Within BEEF-vdW, the (010) monoclinic ordered Rb$_{0.4}$Na$_{0.6}$Br surface [No. 12] (6.7 Å film) is found to have an electron affinity of 2.7 eV.
Within HSE06, Sc6Zn2CS [C2/m] is found to have an energy of formation of -0.7 eV/atom.
Within HSE06, orthorhombic VTaO$_{5}$ [No. 62] is found to have a calculated widest gap near the Fermi level of 3.529 eV and a calculated gap between filled and empty levels of 3.529 eV.
A two-dimensional (2D) nanosheet of trigonal RhTeBr [No. 156] (3 layers) was studied in LDA+SOC (remark: doubtful), where its ionization energy equals 4.2 eV.
Within HSE06, tetragonal Ga$_{4}$P$_{2}$AsSb [No. 115] is found to have a calculated widest gap near the Fermi level of 1.249 eV and a calculated gap between filled and empty levels of 1.249 eV.
Within WC, a La$_\text{Ba}$ center in orthorhombic Ag$_{2}$BaSb$_{2}$ [No. 67] (1 in 6) (remark: doubtful: it includes the strain energy of another functional's geometry) is found to have a substitution energy of 0.4 eV.
hexagonal MoNb$_{2}$Ta$_{2}$P$_{5}$ [No. 187] was studied in optB88-vdW, where its density of states within about 0.4 eV of the Fermi level equals 0.321 states/eV per atom.
A neutral Vac$_\text{Ga}$ center (site 2 of 3) in rhombohedral Al$_{3}$Ga$_{3}$InN$_{7}$ [No. 160] (42-atom cell) was studied in PBEsol, where its calculated widest gap near the Fermi level equals 0.460 eV and its calculated gap between filled and empty levels equals 0.020 eV.
Within PBEsol, a neutral Vac$_\text{Sb}$ center in orthorhombic NbZrSb [No. 62] (24-atom cell, from the pure elements) is found to have a defect formation energy of 4.0 eV.
The (100) surface of Ag2HgSI2 [Cmc21] (20.3 Å film) was studied in r2SCAN, where its surface energy equals 0.2 J/m2.
the (101) tetragonal Pt$_{2}$Co$_{3}$Fe$_{5}$ surface [No. 123] (10.8 Å film) was studied in HSE06, where its calculated band gap equals 0.0 eV.
Within SG4, HfZr2Ti3N6 [P2/m] is found to have a density of states within about 0.4 eV of the Fermi level of 0.427 states/eV per atom.
An Ir$_\text{Ru}$ center in tetragonal RuCaO$_{4}$ [No. 141] (1 in 8) was studied in PBEsol, where its net spin moment of the cell equals 1 μB and its largest spin moment on one atom equals 0.794 μB.
Within r2SCAN, the (110) monoclinic Ir$_{2}$La$_{3}$Ca$_{2}$ surface [No. 12] (3.7 Å film) is found to have a density of states within about 0.2 eV of the Fermi level of 0.885 states/eV per atom.
Within LDA, the (100) monoclinic Sn$_{2}$Pb$_{3}$Se$_{2}$Te$_{3}$ surface [No. 12] (6.4 Å film) is found to have an ionization energy of 4.7 eV.
NbMoPd4 [Pmmm] was studied in PBEsol, where its density of states within about 0.2 eV of the Fermi level equals 0.640 states/eV per atom.